Computed values

| Crystal | Space group | Case | Theory | Remark | Calculated band-gap energy [eV] | experiment |
|---|---|---|---|---|---|---|
| CuGeF6 | #2 | -1% (001) biaxial strain | r²SCAN+rVV10 | - | 1.1 | - |
| LiScS2 | P-3m1 | - | HSE06 | - | 2.4 | - |
| TeSe2 | #166 | +1.5% strain along [1-100], no Poisson relaxation | r²SCANh | doubtful | 0.4 | - |
| Fe2Co4AlGaC2 | #139 | - | LDA | - | 0.0 | - |
| BaCu2TiS3Se | #1 | - | HSE06 | - | 1.9 | - |
| TiSn3S6Se2 | #166 | - | HSE06 | - | 1.0 | - |
| CdSnSe2 | P4/mmm | on the lattice of PbSnSe2 | SCAN | - | 0.0 | - |
| SiGe | I212121 | - | HSE12 | - | 1.2 | Si0.5Ge0.5 (alloy, amorphous): optical gap 1.45 eV (film, hydrogenated a-Si,Ge:H, about 50 at.% Ge, glow discharge, Tauc plot) |